| Crystal | Symmetry | Theory | Result |
|---|---|---|---|
| Mn1 O2 Sr2 Te2 Zn1 | Cm, No. 8 | r²SCAN | formation energy -1.86 eV atom⁻¹ |
| CdZnIn4O8 | R3m | r²SCAN | minimum optical phonon frequency ω_min at the Γ point (imaginary modes negative) 80.81 cm⁻¹; average lattice thermal conductivity at 300 K 8.368 W m-1 K-1; lattice thermal conductivity perpendicular to the c axis at 300 K 9.016 W m-1 K-1; c-axis component of the lattice thermal conductivity tensor at 300 K 7.071 W m-1 K-1; average lattice thermal conductivity of the isotopically pure crystal at 300 K 8.403 W m-1 K-1 |